Computed values

Calculations on Ca substituting for Al adjacent to C substituting for N (Ca_{Al}–C_{N}) in AlN (aluminum nitride) (charge +1, spin 1/2, about Cs symmetry, nucleus: N with 4 Al at 1.87 to 1.90 Å, 5.18 Å from the atom with the most spin) with PBEsol on HSE06 geometries (remark: this charge is never the stable one) yield an isotropic hyperfine parameter A_iso of ¹⁴N of -0.67 MHz, a ¹⁴N anisotropic hyperfine constant b (A∥ = a + 2b) of -0.49 MHz, a ¹⁴N NQCC of 0.62 MHz and a Voronoi atomic spin population ρ of -0.010 electrons.
With DD-PBE0 on HSE06 geometries, we obtain for F on N's site next to F on N's site in wurtzite GaN (space group P63mc) (charge +1, spin 1/2, about C1 symmetry, nucleus: N with 4 Ga at 1.94 to 1.95 Å, 1.95 Å from the atom with the most spin) (remark: this charge is never the stable one) an isotropic hyperfine parameter A_iso of ¹⁴N of 28.2 MHz, a ¹⁴N anisotropic hyperfine constant b (A∥ = a + 2b) of 3.26 MHz and a Voronoi atomic spin population ρ of 0.072 electrons.
Calculations on a missing N atom adjacent to Be substituting for B (v_{N}–Be_{B}) in zinc-blende boron nitride (charge -1, spin 1/2, about Cs symmetry, nucleus: N with 4 B at 1.54 to 1.57 Å, 4.08 Å from the atom with the most spin, mean of 2 alike) with PBEsol on HSE06 geometries yield an isotropic hyperfine parameter A_iso of ¹⁴N of 11.0 MHz, a ¹⁴N anisotropic hyperfine constant b (A∥ = a + 2b) of 1.10 MHz, a ¹⁴N NQCC of 0.23 MHz and a Voronoi atomic spin population ρ of 0.021 electrons.